{"compound": "chd adsorbed on Si-terminated tetragonal MoSi2(112)", "system": "chd: 1,3-cyclohexadiene", "method": "rev-vdW-DF2", "remark": "this method missed its lab check on binding energies", "harmonic free energy of adsorption at 10 Pa (200 °C) [eV]": -0.57, "harmonic free energy of adsorption at 10 Pa (300 °C) [eV]": -0.28, "harmonic free energy of adsorption at 10 Pa (400 °C) [eV]": 0.01}
{"compound": "HI(ads) on NiSi(111) with Ni/Si termination", "method": "r2SCAN+rVV10//rev-vdW-DF2", "remark": "the same calculation in rev-vdW-DF2 missed its lab check on binding energies; some starts fell apart, so it may be short-lived", "harmonic free energy of adsorption at 10 Pa (200 °C) [eV]": 0.64, "harmonic free energy of adsorption at 10 Pa (300 °C) [eV]": 0.85, "harmonic free energy of adsorption at 10 Pa (400 °C) [eV]": 1.05}
{"compound": "CH2CCH2_ads on molybdenum (111)", "method": "optB88-vdW//rev-vdW-DF2", "remark": "the same calculation in rev-vdW-DF2 missed its lab check on binding energies", "harmonic free energy of adsorption at 10 Pa (200 °C) [eV]": -1.29, "harmonic free energy of adsorption at 10 Pa (300 °C) [eV]": -1.02, "harmonic free energy of adsorption at 10 Pa (400 °C) [eV]": -0.76}
{"compound": "CH3CCC(CH3)O(ads) on NiAl(110) with Al/Ni termination", "method": "RPBE//rev-vdW-DF2", "remark": "the same calculation in rev-vdW-DF2 missed its lab check on binding energies", "harmonic free energy of adsorption at 10 Pa (200 °C) [eV]": 0.28, "harmonic free energy of adsorption at 10 Pa (300 °C) [eV]": 0.59, "harmonic free energy of adsorption at 10 Pa (400 °C) [eV]": 0.91}
{"compound": "SiBr2/C54-TiSi2(111) (Si-terminated)", "method": "optB88-vdW//rev-vdW-DF2", "remark": "the same calculation in rev-vdW-DF2 missed its lab check on binding energies; some starts fell apart, so it may be short-lived", "harmonic free energy of adsorption at 10 Pa (200 °C) [eV]": -0.66, "harmonic free energy of adsorption at 10 Pa (300 °C) [eV]": -0.39, "harmonic free energy of adsorption at 10 Pa (400 °C) [eV]": -0.13}
{"compound": "cyclopentadiene adsorbed on Al/Rh-terminated RhAl(110)", "method": "r2SCAN+rVV10//rev-vdW-DF2", "remark": "the same calculation in rev-vdW-DF2 missed its lab check on binding energies", "harmonic free energy of adsorption at 10 Pa (200 °C) [eV]": -0.55, "harmonic free energy of adsorption at 10 Pa (300 °C) [eV]": -0.27, "harmonic free energy of adsorption at 10 Pa (400 °C) [eV]": 0.01}
{"compound": "NbF3 adsorbed on Si-terminated NbSi2(10-12)", "method": "rev-vdW-DF2", "remark": "this method missed its lab check on binding energies; the surface itself rearranges; some starts fell apart, so it may be short-lived", "harmonic free energy of adsorption at 10 Pa (200 °C) [eV]": -1.98, "harmonic free energy of adsorption at 10 Pa (300 °C) [eV]": -1.68, "harmonic free energy of adsorption at 10 Pa (400 °C) [eV]": -1.38}
{"compound": "AlH3_ads on ruthenium (0001)", "method": "RPBE//rev-vdW-DF2", "remark": "the same calculation in rev-vdW-DF2 missed its lab check on binding energies", "harmonic free energy of adsorption at 10 Pa (200 °C) [eV]": -1.87, "harmonic free energy of adsorption at 10 Pa (300 °C) [eV]": -1.64, "harmonic free energy of adsorption at 10 Pa (400 °C) [eV]": -1.40}
{"compound": "CH3F adsorbed on Si-terminated MnP-type RhSi(011) (axes b < a < c)", "method": "r2SCAN+rVV10//rev-vdW-DF2", "remark": "the same calculation in rev-vdW-DF2 missed its lab check on binding energies", "harmonic free energy of adsorption at 10 Pa (200 °C) [eV]": 0.66, "harmonic free energy of adsorption at 10 Pa (300 °C) [eV]": 0.85, "harmonic free energy of adsorption at 10 Pa (400 °C) [eV]": 1.05}
{"compound": "adsorbed MoCl3 on Si-terminated Mo3Si(110)", "method": "rev-vdW-DF2", "remark": "this method missed its lab check on binding energies", "harmonic free energy of adsorption at 10 Pa (200 °C) [eV]": -2.77, "harmonic free energy of adsorption at 10 Pa (300 °C) [eV]": -2.48, "harmonic free energy of adsorption at 10 Pa (400 °C) [eV]": -2.20}
{"compound": "CH3I adsorbed on Ru/Si-terminated CsCl-type RuSi(110)", "method": "r2SCAN+rVV10//rev-vdW-DF2", "remark": "the same calculation in rev-vdW-DF2 missed its lab check on binding energies", "harmonic free energy of adsorption at 10 Pa (200 °C) [eV]": 0.19, "harmonic free energy of adsorption at 10 Pa (300 °C) [eV]": 0.42, "harmonic free energy of adsorption at 10 Pa (400 °C) [eV]": 0.64}
{"compound": "chd adsorbed on Mo/N-terminated β-Mo2N(001)", "system": "chd: 1,3-cyclohexadiene", "method": "RPBE//rev-vdW-DF2", "remark": "the same calculation in rev-vdW-DF2 missed its lab check on binding energies", "harmonic free energy of adsorption at 10 Pa (200 °C) [eV]": 0.31, "harmonic free energy of adsorption at 10 Pa (300 °C) [eV]": 0.61, "harmonic free energy of adsorption at 10 Pa (400 °C) [eV]": 0.90}
{"compound": "AlH2Br on Al-terminated gamma-TiAl(110)", "method": "rev-vdW-DF2", "remark": "this method missed its lab check on binding energies; a bond is so stretched that an adsorbate may be little more than its pieces", "harmonic free energy of adsorption at 10 Pa (200 °C) [eV]": -0.84, "harmonic free energy of adsorption at 10 Pa (300 °C) [eV]": -0.58, "harmonic free energy of adsorption at 10 Pa (400 °C) [eV]": -0.32}
{"compound": "Al(CH2CHCH2)(C2H5)2(ads) on CoAl(110) with Al/Co termination", "method": "optB88-vdW//rev-vdW-DF2", "remark": "the same calculation in rev-vdW-DF2 missed its lab check on binding energies; a bond is so stretched that an adsorbate may be little more than its pieces", "harmonic free energy of adsorption at 10 Pa (200 °C) [eV]": -1.36, "harmonic free energy of adsorption at 10 Pa (300 °C) [eV]": -1.07, "harmonic free energy of adsorption at 10 Pa (400 °C) [eV]": -0.78}
{"compound": "HCOOH_ads on rhodium (211)", "method": "RPBE//rev-vdW-DF2", "remark": "the same calculation in rev-vdW-DF2 missed its lab check on binding energies", "harmonic free energy of adsorption at 10 Pa (200 °C) [eV]": 0.80, "harmonic free energy of adsorption at 10 Pa (300 °C) [eV]": 1.04, "harmonic free energy of adsorption at 10 Pa (400 °C) [eV]": 1.28}
{"compound": "cyclo[CH2CH2CH2CH2CH2] ring adsorbed on Si-terminated PtSi(011) (b < a < c setting)", "method": "optB88-vdW//rev-vdW-DF2", "remark": "the same calculation in rev-vdW-DF2 missed its lab check on binding energies", "harmonic free energy of adsorption at 10 Pa (200 °C) [eV]": 0.62, "harmonic free energy of adsorption at 10 Pa (300 °C) [eV]": 0.84, "harmonic free energy of adsorption at 10 Pa (400 °C) [eV]": 1.07}
{"compound": "Al(iPr-amd)(CH3)2 adsorbed on Al-terminated θ-CuAl2(001)", "system": "iPr-amd: N,N'-diisopropylacetamidinate", "method": "optB88-vdW//rev-vdW-DF2", "remark": "the same calculation in rev-vdW-DF2 missed its lab check on binding energies", "harmonic free energy of adsorption at 10 Pa (200 °C) [eV]": 0.58, "harmonic free energy of adsorption at 10 Pa (300 °C) [eV]": 0.95, "harmonic free energy of adsorption at 10 Pa (400 °C) [eV]": 1.31}
{"compound": "Co(CO)3(NO)_ads on cobalt (0001)", "method": "rev-vdW-DF2", "remark": "this method missed its lab check on binding energies; a ligand is bound by another atom than usual; some starts fell apart, so it may be short-lived", "harmonic free energy of adsorption at 10 Pa (200 °C) [eV]": -1.41, "harmonic free energy of adsorption at 10 Pa (300 °C) [eV]": -1.10, "harmonic free energy of adsorption at 10 Pa (400 °C) [eV]": -0.79}
{"compound": "SiClF3(ads) on Ti5Si3(0001) with Si/Ti termination", "method": "optB88-vdW//rev-vdW-DF2", "remark": "the same calculation in rev-vdW-DF2 missed its lab check on binding energies; the program warned about an electronic state; some starts fell apart, so it may be short-lived", "harmonic free energy of adsorption at 10 Pa (200 °C) [eV]": -0.56, "harmonic free energy of adsorption at 10 Pa (300 °C) [eV]": -0.30, "harmonic free energy of adsorption at 10 Pa (400 °C) [eV]": -0.04}
{"compound": "ZnCl2 adsorbed on Ir(111)", "method": "optB88-vdW//rev-vdW-DF2", "remark": "the same calculation in rev-vdW-DF2 missed its lab check on binding energies", "harmonic free energy of adsorption at 10 Pa (200 °C) [eV]": -0.58, "harmonic free energy of adsorption at 10 Pa (300 °C) [eV]": -0.34, "harmonic free energy of adsorption at 10 Pa (400 °C) [eV]": -0.11}
{"compound": "Al(N(CH3)2)2I* on Al-terminated Al3Ta(110)", "method": "rev-vdW-DF2", "remark": "this method missed its lab check on binding energies", "harmonic free energy of adsorption at 10 Pa (200 °C) [eV]": -1.59, "harmonic free energy of adsorption at 10 Pa (300 °C) [eV]": -1.26, "harmonic free energy of adsorption at 10 Pa (400 °C) [eV]": -0.94}
{"compound": "SiCl3N(CH3)2 adspecies on the Si termination of tetragonal WSi2(112)", "method": "optB88-vdW//rev-vdW-DF2", "remark": "the same calculation in rev-vdW-DF2 missed its lab check on binding energies", "harmonic free energy of adsorption at 10 Pa (200 °C) [eV]": 0.41, "harmonic free energy of adsorption at 10 Pa (300 °C) [eV]": 0.70, "harmonic free energy of adsorption at 10 Pa (400 °C) [eV]": 0.99}
{"compound": "adsorbed SiCl3N(CH3)2 on Si-terminated NiSi2(111)", "method": "rev-vdW-DF2", "remark": "this method missed its lab check on binding energies", "harmonic free energy of adsorption at 10 Pa (200 °C) [eV]": 0.74, "harmonic free energy of adsorption at 10 Pa (300 °C) [eV]": 1.00, "harmonic free energy of adsorption at 10 Pa (400 °C) [eV]": 1.27}
{"compound": "Al(C2H5)2Br adsorbed on Al/Sc-terminated Al3Sc(111)", "method": "rev-vdW-DF2", "remark": "this method missed its lab check on binding energies; some starts fell apart, so it may be short-lived", "harmonic free energy of adsorption at 10 Pa (200 °C) [eV]": -0.42, "harmonic free energy of adsorption at 10 Pa (300 °C) [eV]": -0.15, "harmonic free energy of adsorption at 10 Pa (400 °C) [eV]": 0.12}